(3-aminopropyl)triethoxysilane adsorbed on Ru(0001), with a full layer of H in fcc hollows, coverage 0.63 per nm², reacted: SiC9H24NO3 (with H from the surface, unbound) by vdW-DF2 (remark: not checked against measurements; other products may be lower) → reactive adsorption energy from the gas (negative if exothermic) -1.11 eV
CNH adsorbate on RuAl(100), Al-terminated by RPBE//rev-vdW-DF2 (remark: the same calculation in rev-vdW-DF2 missed its lab check) → formation energy (against CH4(g), NH3(g) and H2(g)) 2.62 eV
2H-MoS2 (space group No. 194), gallium substitutional on molybdenum by r2SCAN+rVV10 with HSE06 band edges (remark: this method missed its lab check on levels) → zero phonon line (electron capture at charge 0) 1.00 eV, relaxation energy (electron capture at charge 0) 0.05 eV, emission width at 300 K (electron capture at charge 0) 0.12 eV
a-InGaZnO4 (low density, 5.24 g/cc), O atom (neighbours Ga at 1.84 Å (which has 4 O), Ga at 1.88 Å (4 O), In at 2.24 Å (6 O); 3.07 Å from the defect) at an O vacancy holding one H (charge -1; as H on metal; the missing O was bonded to 1 In and 2 Zn; nearest metals Zn at 1.9 Å, In at 2.4 Å, Zn at 2.8 Å, Ga at 3.2 Å and Ga at 3.4 Å) by LAK on r2SCAN geometries (remark: such values missed their lab check; a learned potential made the glass; metals trap two of the electrons, and in HSE06 such forms are almost never as stable as charge +1) → quadrupole coupling C_Q of ¹⁷O 4.11 MHz, field-gradient asymmetry η 0.89